{"formula": "trigonal SnFe2SrBa2O9", "sg": "#164", "xc": "MACE-MPA-0 (machine-learned potential)", "remark": "doubtful: the cell and its end members may not have kept one structure", "mixing energy relative to Sr3Fe2SnO9 and Ba3Fe2SnO9 in the P-3m1 structure [meV atom⁻¹]": 0.819}